Calculated properties

epitaxial Ni strained to the in-plane lattice of Mo(110) by RPBE (remark: the same calculation in r2SCAN+rVV10 missed its lab check on wetting) => ΔE per atom for adding monolayer 1 from unstrained bulk metal (< 0 for wetting) -0.31 eV, energy cost per atom of growing monolayer 2 from strain-free bulk metal 0.40 eV, energy cost per atom of growing monolayer 3 from strain-free bulk metal 0.25 eV, formation energy of the first monolayer per unit area, from the bulk metal and the bare substrate -0.70 J m-2, per-atom atomization energy of the first adsorbed monolayer, to free atoms and the bare substrate 4.45 eV, subsurface burial energy of the first monolayer, per atom (negative if burial is favored) 0.72 eV
epitaxial W strained to the in-plane lattice of Pt(110) by GGA-PBEsol (remark: the same calculation in r2SCAN+rVV10 missed its lab check on wetting) => ΔE per atom for adding monolayer 1 from unstrained bulk metal (< 0 for wetting) 0.36 eV, energy cost per atom of growing monolayer 2 from strain-free bulk metal 0.49 eV, energy cost per atom of growing monolayer 3 from strain-free bulk metal 0.32 eV, formation energy of the first monolayer per unit area, from the bulk metal and the bare substrate 0.53 J m-2, per-atom atomization energy of the first adsorbed monolayer, to free atoms and the bare substrate 8.79 eV, subsurface burial energy of the first monolayer, per atom (negative if burial is favored) -1.21 eV
epitaxial Ir strained to the in-plane lattice of Ag(100) by GGA-PBEsol (remark: the same calculation in r2SCAN+rVV10 missed its lab check on wetting) => ΔE per atom for adding monolayer 1 from unstrained bulk metal (< 0 for wetting) 2.07 eV, energy cost per atom of growing monolayer 2 from strain-free bulk metal -0.40 eV, energy cost per atom of growing monolayer 3 from strain-free bulk metal 0.22 eV, formation energy of the first monolayer per unit area, from the bulk metal and the bare substrate 4.04 J m-2, per-atom atomization energy of the first adsorbed monolayer, to free atoms and the bare substrate 6.30 eV, subsurface burial energy of the first monolayer, per atom (negative if burial is favored) -0.75 eV
pseudomorphic Ru on Nb(100) by rev-vdW-DF2 (remark: the same calculation in r2SCAN+rVV10 missed its lab check on wetting) => ΔE per atom for adding monolayer 1 from unstrained bulk metal (< 0 for wetting) -0.53 eV, energy cost per atom of growing monolayer 2 from strain-free bulk metal 0.89 eV, energy cost per atom of growing monolayer 3 from strain-free bulk metal 0.63 eV, formation energy of the first monolayer per unit area, from the bulk metal and the bare substrate -0.78 J m-2, per-atom atomization energy of the first adsorbed monolayer, to free atoms and the bare substrate 7.69 eV, subsurface burial energy of the first monolayer, per atom (negative if burial is favored) 0.30 eV